Simulation summary

formula & space group & method & result \\
\hline
CeGa2Al2 & I4/mmm & DFT (r2SCAN) & ρ_calc 5.60 g/cc; energy relative to competing phases -58 meV/atom; E_coh 3.88 eV/atom; density of states at the Fermi level 0.54 per eV per atom \\
ordered TiGe1.5Si0.5 & Pmma & DFT (PBEsol) & ρ_calc 6.20 g/cc; energy relative to competing phases 16 meV/atom; density of states at the Fermi level 0.26 per eV per atom \\